bare Ru(0001) slab, reaction C8H20NSi* → CH2* + C7H18NSi* at a full inhibitor layer of butyl(dimethylamino)dimethylsilane (bound by SiMe2(nBu)(NMe2) → SiC8H20N* + ½ H2; 1.9 per nm²), 1.57 nm² supercell / rev-vdW-DF2//r2SCAN+rVV10 (remark: r2SCAN+rVV10 missed its lab check on layers' densities and losses; the products may lie far above their lowest places) / reaction energy ΔE, products in the adsorbed state -0.25 eV
bare W(110) slab, reaction MoCp2H2 → MoH(C5H5)2* + H* (MoCp2H2 = bis(cyclopentadienyl)dihydridomolybdenum) at a full inhibitor layer of butanethiol (bound by BuSH → C4H9S* + ½ H2; 6.1 per nm²), less one molecule per cell,, 1.48 nm² supercell / rev-vdW-DF2//r2SCAN+rVV10 (remark: not checked against measurements; from a constrained structure, not a true saddle; other bonds change too; the inhibitors move aside, over an unknown barrier; the reference layer relaxed to a lower form; the top may be a constrained point on the way into the layer) / energy of the transition state with respect to the separated reactants 1.55 eV / increase in TS energy caused by the inhibitor, relative to the uninhibited surface, each at its best site 6.03 eV
methylated a-SiO2 representing SiOCH, with surface densities of 2.8 nm⁻² for Si-CH3 and 1.4 nm⁻² for OH, reaction [C4H9O3P]H* + Ru(EtCp)(dmpd) → [C4H9O3P]Ru(EtCp)* + Hdmpd (Ru(EtCp)(dmpd) = (2,4-dimethylpentadienyl)(ethylcyclopentadienyl)ruthenium) at a full inhibitor layer of butylphosphonic acid (bound by BuPO3H2 + OH* → PC4H10O3* + H2O; 0.7 per nm²), 1.45 nm² supercell, gas pressure 10 Pa / transition-state theory on rev-vdW-DF2//r2SCAN+rVV10 (remark: not checked against measurements; from a constrained structure, not a true saddle; one patch of a glass that a learned potential made; the slab may have a lower form; the top may be a constrained point on the way into the layer; with estimated vibrations) / log10[k(250 °C)/s⁻¹] for the adsorbed precursor state reacting -1.2 / log10 of the backward rate constant (s⁻¹) at 250 °C 4.8 / log10 of the reaction probability at 250 °C -13.8
hydroxylated monoclinic HfO2(-111), with 2.3 terminal OH and 2.3 bridging OH per nm², MoO2Cl2 adsorbed on a full inhibitor layer of butanethiol (bound by BuSH + OH* → C4H9S* + H2O; 3.8 per nm²), 1.31 nm² cell, gas at 10 Pa / transition-state theory on rev-vdW-DF2//r2SCAN+rVV10 (remark: not checked against measurements; with estimated vibrations) / log10 θeq of the intact molecule at 400 °C, neglecting reactions -7.3
bare Cu(111), reaction [C2H3O2]* + Ru(chd)(CO)3 → [C2H3O2]Ru(chd)(CO)2* + CO (Ru(chd)(CO)3 = tricarbonyl(1,3-cyclohexadiene)ruthenium) at a full inhibitor layer of acetic acid (bound by AcOH → C2H3O2* + ½ H2; 6.7 per nm²), less one molecule per cell,, 1.48 nm² cell / rev-vdW-DF2//r2SCAN+rVV10 (remark: not checked against measurements) / adsorbed-product state energy with respect to the isolated reactants 1.12 eV / overall energy change of reaction from isolated reactants to isolated products 1.14 eV
TiN(100) (clean surface), reaction Y(MeCp)3 → C18H20Y* + H* (by C-H scission, on the surface's metal atoms; Y(MeCp)3 = tris(methylcyclopentadienyl)yttrium) at a full inhibitor layer of aniline (bound by aniline → C6H6N* + ½ H2; 4.5 per nm²), less one molecule per cell,, 1.78 nm² supercell, gas pressure 10 Pa / transition-state theory on rev-vdW-DF2//r2SCAN+rVV10 (remark: not checked against measurements; a higher saddle may lie on the way; assumes that the H is carried off; no saddle was found; other bonds change too; the products lie above the transition state; with estimated vibrations) / common logarithm of the net per-site reaction rate in s⁻¹ at 150 °C, competition from other reactions ignored -13.7 / common logarithm of the net per-site reaction rate in s⁻¹ at 250 °C, competition from other reactions ignored -11.3 / common logarithm of the net per-site reaction rate in s⁻¹ at 350 °C, competition from other reactions ignored -9.6
amorphous Al2O3 with 7.2 OH per nm², reaction O-H* + MoCl5 → O-MoCl4* + HCl at a full inhibitor layer of phenylphosphonic acid (bound by PhPO3H2 + OH* → PC6H6O3* + H2O; 3.6 per nm²), less one molecule per cell,, 1.11 nm² cell, gas at 10 Pa / transition-state theory on optB88-vdW//r2SCAN+rVV10 (remark: not checked against measurements; one patch of a glass that a learned potential made; the slab has a lower form; with estimated vibrations) / common logarithm of the net per-site reaction rate in s⁻¹ at 250 °C, competition from other reactions ignored -2.4 / common logarithm of the net per-site reaction rate in s⁻¹ at 400 °C, competition from other reactions ignored -2.4 / common logarithm of the net per-site reaction rate in s⁻¹ at 550 °C, competition from other reactions ignored -2.4
(2×1)-O/Mo(110) with 1/2 ML of O at 3-fold sites, reaction MoO2Cl2 → MoO2Cl* + Cl* at a full inhibitor layer of aniline (bound by aniline → C6H6N* + ½ H2; 3.9 per nm²), 1.82 nm² supercell / optB88-vdW//r2SCAN+rVV10 (remark: not checked against measurements; the inhibitors move aside, over an unknown barrier) / adsorbed-product state energy with respect to the isolated reactants 0.26 eV
Si(100)-(2×1), with one NH2 and one H on each dimer, and every NH2 on the same side of the row, reaction N-H* + MoCl5 → N-MoCl4* + HCl, 1.18 nm² cell / r2SCAN+rVV10 (remark: not checked against measurements; other bonds change too) / overall energy change of reaction from isolated reactants to isolated products -0.58 eV
amorphous MoO3 with 4.1 OH per nm² (a model of molybdenum's native oxide), carrying the product of O-H* + Ru(EtCp)2 → O-Ru(EtCp)* + EtCpH, reaction Ru(EtCp)* + H2 → RuH(EtCp)* + H* (with that H on an atom that held the fragment), 1.46 nm² supercell, gas pressure 10 Pa / transition-state theory on HSE06-D3(BJ)//r2SCAN+rVV10 (remark: not checked against measurements; from a constrained structure, not a true saddle; its electronic state is in doubt; one patch of a glass that a learned potential made; the product can fall back, so it assumes a further step that takes 1 s; the reference surface relaxed to a lower form; with estimated vibrations) / common logarithm of the net per-site reaction rate in s⁻¹ at 150 °C, competition from other reactions ignored -5.0 / common logarithm of the net per-site reaction rate in s⁻¹ at 250 °C, competition from other reactions ignored -5.5 / common logarithm of the net per-site reaction rate in s⁻¹ at 350 °C, competition from other reactions ignored -6.2 / common logarithm of the net per-site reaction rate in s⁻¹ at 450 °C, competition from other reactions ignored -6.8
wurtzite-structure (B4) CoO(0001) with 5.7 bridging OH per nm², standing in for the native oxide of cobalt, reaction O-H* + RuCpEt(CO)2 → O-Ru(C5H5)(CO)2* + C2H6 (RuCpEt(CO)2 = dicarbonyl(cyclopentadienyl)(ethyl)ruthenium), 1.40 nm² supercell, gas pressure 10 Pa / transition-state theory on r2SCAN+rVV10 (remark: this method missed its lab check on sticking probabilities; with estimated vibrations) / common logarithm of the net per-site reaction rate in s⁻¹ at 150 °C, competition from other reactions ignored -11.1 / common logarithm of the net per-site reaction rate in s⁻¹ at 250 °C, competition from other reactions ignored -9.4 / common logarithm of the net per-site reaction rate in s⁻¹ at 350 °C, competition from other reactions ignored -8.2 / common logarithm of the net per-site reaction rate in s⁻¹ at 450 °C, competition from other reactions ignored -7.3
4H-SiC(0001), with one OH on each top Si atom, methoxo(methyl)bis(methylcyclopentadienyl)hafnium adsorbed, 0.98 nm² cell / HSE06-D3(BJ)//r2SCAN+rVV10 (remark: not checked against measurements; on the hexagonally stacked one of this polytype's two terraces) / energy of molecular adsorption, with negative values meaning bound -0.87 eV
β-Si3N4(0001) with 6.0 OH and 6.0 NH per nm², carrying the product of O-H* + Ru(EtCp)(NC4H4) → O-Ru(EtCp)* + pyrrole, reaction Ru(EtCp)* + H2 → RuH* + EtCpH, 1.50 nm² supercell, gas pressure 10 Pa / transition-state theory on r2SCAN+rVV10 (remark: not checked against measurements; a spin crossing wasn't calculated; the saddle may be that of another motion; the slab has a lower form; with estimated vibrations) / log10 of the attempt frequency for reaction from the adsorbed state in s⁻¹ at 250 °C 12.9 / log10[k(250 °C)/s⁻¹] for the adsorbed precursor state reacting -27.6